According to r²SCAN, Ce5 Tl3 (I4/mcm) has an average partial charge on cerium by Bader partitioning of 1.03 e and an average partial charge on thallium by Bader partitioning of -1.72 e.

At the r²SCAN level, Bi5 In2 O12 (C2/m) shows an average partial charge on bismuth by Bader partitioning of 2.12 e, an average partial charge on indium by Bader partitioning of 1.95 e and an average partial charge on oxygen by Bader partitioning of -1.21 e.

At the r²SCAN level, Pt1 Sn1 Tm1 (P-62m) shows an average partial charge on thulium by Bader partitioning of 1.69 e, an average partial charge on platinum by Bader partitioning of -1.78 e and an average partial charge on tin by Bader partitioning of 0.09 e.

At the r²SCAN level, Ca2 Pd1 Pt4 Sb3 (P-4m2) shows an average partial charge on calcium by Bader partitioning of 1.48 e, an average partial charge on palladium by Bader partitioning of -0.26 e, an average partial charge on platinum by Bader partitioning of -0.97 e and an average partial charge on antimony by Bader partitioning of 0.40 e.

At the r²SCAN level, Cu1 Sc8 Te3 (Pm) shows an average partial charge on scandium by Bader partitioning of 0.96 e, an average partial charge on copper by Bader partitioning of -2.60 e and an average partial charge on tellurium by Bader partitioning of -1.70 e.

At the r²SCAN level, Nb1 Ni1 Ti1 (Fmmm) shows an average partial charge on titanium by Bader partitioning of 1.17 e, an average partial charge on niobium by Bader partitioning of 0.18 e and an average partial charge on nickel by Bader partitioning of -1.35 e.

According to r²SCAN, As8 Ni1 Pd3 (R-3) has an average partial charge on nickel by Bader partitioning of 0.13 e, an average partial charge on palladium by Bader partitioning of -0.12 e and an average partial charge on arsenic by Bader partitioning of 0.03 e.

According to r²SCAN, Al9 Co2 Sr1 (I4₁/amd) has an average partial charge on strontium by Bader partitioning of 1.27 e, an average partial charge on cobalt by Bader partitioning of -3.45 e and an average partial charge on aluminum by Bader partitioning of 0.62 e.